Calculated properties

According to an optimally tuned hybrid (PBE-based, with a spin-orbit correction), double perovskite Sr2ScSbO6 in P21/c has a calculated excess of the least direct gap over the band gap, by the optimally tuned hybrid of 0.00 eV. At the an optimally tuned hybrid (PBE-based) level, K2P3 in Fmmm shows a calculated excess of the least direct gap over the band gap, by the optimally tuned hybrid of 0.00 eV, a tuned share of exact exchange at short range of 35.0 % and a spread of the Wannier function that it's tuned on of 8.15 Å².